Calculated properties

With r2SCAN+rVV10, we obtain for Tl₃CdSbO₅ (space group C2/m, no. 12) a density of 8.19 g/cm³, an energy above competing phases of 26 meV/atom and a cohesive energy of 3.74 eV/atom.
With DFT (r2SCAN), we obtain for AcNi₂As₂ (space group I4/mmm, no. 139) a density of 8.78 g/cm³, a cohesive energy of 4.56 eV/atom and a states at Fermi level of 0.61 per eV per atom.